| formula | system | theory | remark | result |
|---|---|---|---|---|
| aqueous cleavage of the Si-O bond of SiF₂-O in the ring SiF₂O(SiH₂O) (a cluster model of strained SiO₂) by HF with H₃O⁺ | 3 additional explicit water molecules, 1 M preassociated etchant, associative pathway | PBE0-D3(BJ)/SMD//B3LYP-D4 | this method missed its lab check; rough, as its top isn't a saddle | maximum Gibbs energy rise from the reactants or any minimum to a later transition state at 25 °C 40.3 kJ/mol; base-10 logarithm of the per-bond Eyring rate in s⁻¹ at 25 °C and a pre-associated etchant concentration of 1 mol L⁻¹ 5.7 |
| gas-phase formation of Al(CH₃CH₂O)(CH₃)₂ and CH₄ from Al(CH₃)₃ and CH₃CH₂OH by protonolysis | - | ωB97M-V//ωB97X-D3(BJ) | this method missed its lab check on activation energies | enthalpic barrier at 298 K from infinitely separated reactants along the singlet reaction path -23.2 kJ/mol |